DFT results

molybdenite (MoS2) (P6_3/mmc, no. 194), selenium–rhenium complex (Se_S–Re_Mo)
functional: r²SCAN
remark: the donor level of Re_Mo is probably too deep
binding energy (positive if they attract) (Re_Mo(+1) + Se_S(0) → Re_Mo–Se_S(+1)): 0.03 eV
binding energy (positive if they attract) (Re_Mo(0) + Se_S(0) → Re_Mo–Se_S(0)): 0.04 eV

β-Ga2O3, hydrogen–vacancy complex (H_i–V_Ga)
functional: PBE0
remark: v_Ga–H_i(+2) can rearrange into a lower defect; the host may rearrange around v_Ga–H_i(+2); v_Ga–H_i can rearrange into a lower defect; v_Ga(+1) can rearrange into a lower defect; the host may rearrange around v_Ga(+1); v_Ga can rearrange into a lower defect
binding energy (positive if they attract) (v_Ga(+1) + H_i(+1) → v_Ga–H_i(+2)): 1.17 eV